PET-OMAD-S (machine-learned potential) gives hexagonal Mg6Se2STe3 [#189] an average volume per atom of 22.5 Å³ per atom.